First-principles data

[r²SCAN + T-matrix and Boltzmann transport] alpha-Al2O3 (space group R-3c), P on O's site, neutral, 1 unpaired electron, 1e20 defects/cm³, 300 K, relaxation-time approximation (remark: this method missed its lab check; leaves out scattering by the defect's spin or reorientation): 50% accumulation frequency of the lattice thermal conductivity = 3.9 THz, phonon mean-free-path threshold below which 50% of heat conduction occurs = 53 nm
[scalar-relativistic r²SCAN] free pair of neutral cobalt and yttrium atoms, lowest state found, referenced to the free atoms (remark: not checked against measurements): energy relative to the separated atoms at R = 0.6 Å = 950.4 eV, energy relative to the separated atoms at R = 0.7 Å = 530.9 eV, energy relative to the separated atoms at R = 0.8 Å = 293.0 eV
[harmonic transition-state theory on optB88-vdW//rev-vdW-DF2] decomposition of surface-bound SiHCH3 to surface-bound SiCH3 and hydrogen adatom on Ni(111) (remark: the same calculation in rev-vdW-DF2 missed its lab check on barriers; a stray imaginary mode, so a lower structure may lie near; no saddle was found on the path): log10 of the reverse rate constant in s⁻¹ at 300 °C, per site at unit coverages = 9.9
[DFT-r2SCAN] amorphous indium gallium zinc oxide with an atomic ratio of In:Ga:Zn = 3:1:1, In atom (bonded to 6 O; 2.09 Å from the defect) at an O vacancy holding one H (charge +1; as H on metal; the missing O was bonded to 3 In; nearest metals In at 2.1 Å, In at 2.1 Å, In at 2.1 Å, Ga at 3.5 Å and In at 3.8 Å) (remark: such values missed their lab check, which had only other elements; a learned potential made the glass): C_Q(¹¹⁵In) = 161 MHz, η_Q = 0.66